{"compound": "cubic Mg3GaN", "space_group": "#221", "method": "DFT-PBEsol", "D(E) averaged from about 0.2 eV below to about 0.2 eV above EF [states/eV per atom]": 0.302, "G_Hill [GPa]": 54.61, "VRH-averaged elastic modulus E [GPa]": 132.7, "second-order elastic constant C11 [GPa]": 135.3, "second-order elastic constant C12 [GPa]": 48.79, "second-order elastic constant C44 [GPa]": 63.84}
{"compound": "trigonal TaPtS2Se2", "space_group": "#164", "system": "biaxially strained by +1% in the (0001) plane", "method": "DFT (LDA)", "D(E) averaged from about 0.2 eV below to about 0.2 eV above EF [states/eV per atom]": 0.360}
{"compound": "hexagonal FePt2Ni", "space_group": "#187", "method": "revPBE", "D(E) averaged from about 0.2 eV below to about 0.2 eV above EF [states/eV per atom]": 1.052, "⟨vF⟩ [10⁵ m/s]": 3.080, "spin polarisation near the Fermi level [%]": -61.04, "largest on-site spin moment [μB]": 2.914}
{"compound": "monoclinic IrNi2RuSi4", "space_group": "#6", "system": "at p = 6 GPa", "method": "DFT (LDA)", "D(E) averaged from about 0.2 eV below to about 0.2 eV above EF [states/eV per atom]": 0.325}
{"compound": "LiCu2P2", "space_group": "I4/mmm", "system": "-1.2% uniaxial strain along [001]", "method": "DFT-PBEsol", "D(E) averaged from about 0.2 eV below to about 0.2 eV above EF [states/eV per atom]": 0.200}
{"compound": "TaAl3", "space_group": "Cmmm", "system": "on the lattice of TaW3", "method": "WC", "D(E) averaged from about 0.2 eV below to about 0.2 eV above EF [states/eV per atom]": 0.459, "⟨vF⟩ [10⁵ m/s]": 6.713}
{"compound": "Pt", "method": "DFT-PBE", "D(E) averaged from about 0.2 eV below to about 0.2 eV above EF [states/eV per atom]": 1.893, "⟨vF⟩ [10⁵ m/s]": 4.151, "polarization-averaged intraband plasma energy [eV]": 8.492, "directionally averaged resistivity–mean free path product [10⁻¹⁶ Ω m²]": 3.564, "experiment": "plasma energy = 5.15 eV (fcc, optical)"}
{"compound": "hexagonal Ti3Co3Ge2Si", "space_group": "#174", "system": "biaxially strained by -2% in the (0001) plane", "method": "DFT-PBEsol", "D(E) averaged from about 0.2 eV below to about 0.2 eV above EF [states/eV per atom]": 0.687, "E(ε) − E(0) [meV atom⁻¹]": 9.678, "mean in-plane normal stress in the tension-positive convention [GPa]": -6.181}
{"compound": "rutile WO2", "method": "DFT-PBEsol", "D(E) averaged from about 0.2 eV below to about 0.2 eV above EF [states/eV per atom]": 0.265}
{"compound": "monoclinic HfSnSe3Te", "space_group": "#8", "system": "+3% (100) biaxial strain, out-of-plane dimension fixed", "method": "PBE+D3(BJ)", "D(E) averaged from about 0.2 eV below to about 0.2 eV above EF [states/eV per atom]": 0.364, "mean in-plane normal stress in the tension-positive convention [GPa]": 2.935}
{"compound": "hexagonal close-packed Rh", "system": "at p = 1.5 GPa", "method": "rSCAN", "D(E) averaged from about 0.2 eV below to about 0.2 eV above EF [states/eV per atom]": 1.654, "⟨vF⟩ [10⁵ m/s]": 3.867}
{"compound": "MgCuO2", "space_group": "P-6m2", "system": "-1% biaxial strain in the (0001) plane", "method": "DFT (LDA)", "D(E) averaged from about 0.2 eV below to about 0.2 eV above EF [states/eV per atom]": 0.432, "⟨vF⟩ [10⁵ m/s]": 3.182, "E(ε) − E(0) [meV atom⁻¹]": 1.810, "mean in-plane normal stress in the tension-positive convention [GPa]": -2.772}